First-principles data

a polar o-phase (Pca21) HfO2 (001) film with 6 layers of metal ions and vacuum on both sides (polar axis c, with 2 H2O taken up on each face and 1 × (H⁺ taken off on the positive face and H⁺ added on the negative face) per 26 Å² cell) was studied in r2SCAN+rVV10 (remark: not checked against measurements), where its mean bond length in cation layer 1 (counted from the polarization's positive face) equals 2.128 Å, its mean bond length in cation layer 2 (counted from the polarization's positive face) equals 2.132 Å, its mean bond length in cation layer 3 (counted from the polarization's positive face) equals 2.131 Å, its mean bond length in cation layer 4 (counted from the polarization's positive face) equals 2.131 Å, its mean bond length in cation layer 5 (counted from the polarization's positive face) equals 2.131 Å and its mean bond length in cation layer 6 (counted from the polarization's positive face) equals 2.128 Å. Within r2SCAN+rVV10, an antipolar o-Hf0.5Zr0.5O2 (100) film (Pbca, freestanding, 6 cation layers thick) (indexed on a 10.0 × 5.2 × 5.1 Å cell, Hf and Zr in alternate planes, bare) (remark: not checked against measurements) is found to have a mean bond length in cation layer 1 (counted from the surface, mean of both faces) of 2.080 Å, a mean bond length in cation layer 2 (counted from the surface, mean of both faces) of 2.137 Å and a mean bond length in cation layer 3 (counted from the surface, mean of both faces) of 2.144 Å.